ordered Mg0.75Zn0.25S (Pm-3m), -0.75% isotropic strain within the (001) plane by PBEsol => strain energy 1.233 meV/atom, half-trace of the in-plane stress tensor (compression negative) -1.321 GPa
lithium hexafluoroarsenate (R-3), +1.12% [11-20]/[1-100] shear strain by PET-OMat-S (machine-learned potential) => strain energy 0.075 meV/atom, τ 0.180 GPa
HfSSe (Pm), -0.5% isotropic strain within the (001) plane by MACE-MPA-0+D3(BJ) (machine-learned potential) => strain energy 0.540 meV/atom, half-trace of the in-plane stress tensor (compression negative) -0.778 GPa
orthorhombic CaHfO3 (Pnma), +1% biaxial strain in the (100) plane by PET-OMat-S (machine-learned potential) => strain energy 2.363 meV/atom, half-trace of the in-plane stress tensor (compression negative) 2.849 GPa
LaCrGe2 (Cmcm), +2.25% [100]/[001] shear strain by MACE-MPA-0 (machine-learned potential) => strain energy 0.157 meV/atom, τ 0.105 GPa
NaCuO (I4/mmm), -1% isotropic strain within the (001) plane by MACE-MPA-0 (machine-learned potential) => strain energy 1.052 meV/atom, half-trace of the in-plane stress tensor (compression negative) -1.104 GPa
Cu2PbGeS4 (I-4), biaxially strained by +2.4% in the (001) plane, cell otherwise fixed by PET-MAD-S 1.6 (machine-learned potential) => strain energy 9.338 meV/atom, half-trace of the in-plane stress tensor (compression negative) 2.724 GPa
Ba3ZrTi2O9 (P4/mmm), +0.5% isotropic strain within the (001) plane by PBEsol => strain energy 0.602 meV/atom, half-trace of the in-plane stress tensor (compression negative) 1.729 GPa
low quartz (silicon dioxide), -1% isotropic strain within the (0001) plane by revPBE => strain energy 0.573 meV/atom, half-trace of the in-plane stress tensor (compression negative) -0.732 GPa
trilayer nickelate La438, +1% isotropic strain within the (100) plane by PBE => strain energy 1.897 meV/atom, half-trace of the in-plane stress tensor (compression negative) 2.300 GPa
ordered Ba0.5Ca0.5TiO3 (Fm-3m), -0.75% isotropic strain within the (111) plane by rigid-ion Morse (force field) => strain energy 1.651 meV/atom, half-trace of the in-plane stress tensor (compression negative) -2.940 GPa
BaSrTi2O6 (P4/mmm), +1.5% biaxial strain in the (001) plane, other dimensions held by rigid-ion Morse (force field) => strain energy 6.087 meV/atom, half-trace of the in-plane stress tensor (compression negative) 5.016 GPa